DFT results

Compound	Symmetry	Case	Theory	Remark	Result
NaSrLaBr6	P3	neutral H in an interstitial position, periodic cell with 27 atoms	r2SCAN meta-GGA	-	total spin moment per cell 1 Bohr magnetons
Sr2TeBr2	P-3m1	neutral Br-site vacancy, periodic cell with 30 atoms	DFT-LDA	-	total spin moment per cell 1 Bohr magnetons; maximum local spin moment 0.030 Bohr magnetons
CuTa2O6	Immm	Sn substituting for Ta, 1 in 8	r2SCAN+D3(BJ)-ATM	-	total spin moment per cell 3 Bohr magnetons; maximum local spin moment 0.668 Bohr magnetons
MgNi2	Fd-3m	Mn atom occupying a Ni lattice site, 1 in every 16 substituted	r2SCAN meta-GGA	doubtful	total spin moment per cell 4.761 Bohr magnetons
CsAuS	Cmcm	P atom occupying a S lattice site, 1 in every 8 substituted	TASK	-	total spin moment per cell 0.999 Bohr magnetons; maximum local spin moment 0.320 Bohr magnetons
K2PdO2	Cmc21	neutral Pd-site vacancy, periodic cell with 30 atoms	r2SCAN meta-GGA	-	total spin moment per cell 2 Bohr magnetons; maximum local spin moment 0.357 Bohr magnetons
SrFeGa4	Pmma	Ge substituting for Ga (4-fold site), 1 in 16	r2SCAN meta-GGA	doubtful: a label or description may not fit the structure that was computed	total spin moment per cell 6.069 Bohr magnetons
Rb3PtH5	P4/mbm	neutral Rb interstitial, periodic cell with 36 atoms	r2SCAN meta-GGA	doubtful: the moment doesn't fit the electron count, so bands are partly filled on this k-mesh	total spin moment per cell 0.527 Bohr magnetons; maximum local spin moment 0.023 Bohr magnetons
Mg3V2O8	Cmce	Ag substituting for Mg (site 2 of 2), 1 in 6	TASK	-	total spin moment per cell 1 Bohr magnetons; maximum local spin moment 0.465 Bohr magnetons
BaMgBiH	P3m1	neutral Bi-site vacancy, periodic cell with 32 atoms	GGA-PBEsol	doubtful	total spin moment per cell 1 Bohr magnetons
spinel GeCu2O4	-	Co atom occupying a Cu lattice site, 1 in every 8 substituted	r2SCAN+rVV10	not the ground state	total spin moment per cell 10 Bohr magnetons; maximum local spin moment 2.615 Bohr magnetons
ZnTiN2	I-42d	neutral F in an interstitial position, periodic cell with 40 atoms	r2SCAN meta-GGA	doubtful: the moment doesn't fit the electron count, so bands are partly filled on this k-mesh	total spin moment per cell 0.752 Bohr magnetons; maximum local spin moment 0.076 Bohr magnetons
AgPS4	P-1	neutral Ag-site vacancy (site 2 of 2), periodic cell with 36 atoms	HLE17	-	total spin moment per cell 1.01 Bohr magnetons; maximum local spin moment 0.289 Bohr magnetons
ordered PbS0.375Se0.5Te0.125	P4/mmm	Cl atom occupying a Se lattice site (site 2 of 2), 1 in every 8 substituted	MS1	doubtful	total spin moment per cell 0.126 Bohr magnetons; maximum local spin moment 0.018 Bohr magnetons
NaICl2	R-3m	neutral Cl-site vacancy, periodic cell with 28 atoms	r2SCAN+D3(BJ)	-	total spin moment per cell 0.950 Bohr magnetons; maximum local spin moment 0.137 Bohr magnetons
wurtzite InN	P63mc	Mn substituting for In, 12.5% Mn	GGA-PBEsol	doubtful: the moment doesn't fit the electron count, so bands are partly filled on this k-mesh	total spin moment per cell 3.792 Bohr magnetons; maximum local spin moment 3.020 Bohr magnetons